Simulation summary

According to r2SCAN+rVV10, Cu3Ag3Al2 (Pmm2) (1:1 superlattice) has a density of states N(E) averaged over approximately E_F ± 0.4 eV of 0.297 states/eV per atom. According to DFT-PBEsol, LaYScGaC (Pmm2) (2:2 superlattice) has a heat of formation of -0.44 eV/atom. At the DFT-r2SCAN level, Pd2AlSn (Pmc2_1) (1:1 superlattice) shows a volumetric mass density of 8.520 g/cm^3, a mean nearest-neighbour distance of 2.562 Å, an a of 3.439 Å, a unit-cell edge length b of 6.659 Å, a c-axis length of 6.102 Å and a Sn–neighbour distance averaged over the 6 closest atoms of 2.680 Å. According to OFR2, BaCoRhAsP (C222) (1:1 superlattice) (remark: doubtful: it includes the strain energy of another functional's geometry) has a heat of formation of -0.83 eV/atom.